{"compound": "(100) tetragonal Hf1 N1 Ta1 surface", "space_group": "P4/nmm", "system": "outermost layer half a layer of Hf1 N1 Ta1, subsurface Hf1 N1 Ta1", "method": "r2SCAN", "directionally averaged tensile surface stress [N/m]": 2.9}
{"compound": "(010) orthorhombic Ag2 Ge1 Mg1 S4 surface", "space_group": "Pmn2₁", "system": "outermost layer Ag₂S₂, subsurface GeS", "method": "r2SCAN", "directionally averaged tensile surface stress [N/m]": 0.1}
{"compound": "(101̄0) hexagonal Au1 Ba1 Sb1 surface", "space_group": "P6₃/mmc", "system": "outermost layer Au (out of AuSb), subsurface Sb (out of AuSb) and 2 Ba", "method": "r2SCAN+rVV10", "directionally averaged tensile surface stress [N/m]": -0.7}
{"compound": "theta-Ni2Si", "space_group": "P63/mmc", "system": "(10-10) surface, ending in NiSi over 2 Ni", "method": "r2SCAN", "directionally averaged tensile surface stress [N/m]": 5.4}
{"compound": "(013) orthorhombic Br1 Dy1 S1 surface", "space_group": "Pmmn", "system": "outermost layer Br, subsurface half a layer of S, Dy and Br", "method": "r2SCAN+rVV10", "remark": "4f levels left out", "directionally averaged tensile surface stress [N/m]": 0.0}
{"compound": "rhombohedral sodium lutetium sulfide (NaLuS₂)", "space_group": "R3̄m", "system": "(101̄4) facet, outermost layer S, subsurface NaLu", "method": "r2SCAN", "directionally averaged tensile surface stress [N/m]": 0.8}
{"compound": "CdZnSe2", "space_group": "P-4m2", "system": "(001) surface, ending in half a plane of Zn over Se", "method": "r2SCAN+rVV10", "directionally averaged tensile surface stress [N/m]": -0.1}
{"compound": "(100) triclinic Al1 Ba2 S4 surface", "space_group": "P1̄", "system": "outermost layer S, subsurface AlS", "method": "r2SCAN+rVV10", "directionally averaged tensile surface stress [N/m]": 0.3}
{"compound": "NbCrP", "space_group": "Pnma", "system": "(001) surface, ending in Nb over P", "method": "r2SCAN", "directionally averaged tensile surface stress [N/m]": 1.3}
{"compound": "(010) monoclinic O16 P5 V2 surface", "space_group": "P2/c", "system": "outermost layer 2 O, subsurface 2 O", "method": "r2SCAN", "directionally averaged tensile surface stress [N/m]": 1.3}
{"compound": "(013) orthorhombic Ge1 Nd1 Si1 surface", "space_group": "Imma", "system": "outermost layer Si, subsurface Ge", "method": "r2SCAN", "directionally averaged tensile surface stress [N/m]": 0.7}
{"compound": "(001) orthorhombic Mg4 Pd1 Sr1 surface", "space_group": "Pmma", "system": "outermost layer Sr, subsurface 2 Mg", "method": "r2SCAN", "directionally averaged tensile surface stress [N/m]": 0.4}